Simulation summary

Mo2W2Se7S (space group Cm), -1.5% uniaxial strain along [001], other dimensions held
functional: DFT (LDA)
calculated lowest direct bandgap: 1.098 eV